Calculated properties

Ga6Y6Se2S [No. 12] was studied in BEEF-vdW (remark: doubtful: it includes the strain energy of another functional's geometry), where its heat of formation equals -1.16 eV atom⁻¹.